DFT results

[r²SCAN] Si solute at the fcc Cu Σ5 (001) twist grain boundary, substituted for the most compressed Cu atom, one solute atom per 0.64 nm² of grain boundary (remark: this method missed its lab check): segregation energy from substitutional solution in bulk copper (negative when the solute is bound) = 0.01 eV